Calculated properties

| Compound | Case | Theory | Remark | H-O distance at the transition state (a bond that the reaction forms) [Å] | O-Si distance at the transition state (a bond that the reaction forms) [Å] | O-H distance at the transition state (a bond that the reaction breaks) [Å] | O-Si distance at the transition state (a bond that the reaction breaks) [Å] | Lower bound on the transition state's imaginary frequency [cm-1] |
|---|---|---|---|---|---|---|---|---|
| SiOCH model surface of methylated a-SiO2 (2.8 Si-CH3/nm², 1.4 OH/nm²) | reaction iPrOH → OiPr* + H* (by O-H scission, opening one of the surface's Si-O bonds; iPrOH = isopropanol), surface cell area 1.45 nm² | r2SCAN+rVV10 | one patch of a glass that a learned potential made; the slab may have a lower form | 1.26 | 1.75 | 1.15 | 2.01 | 850 |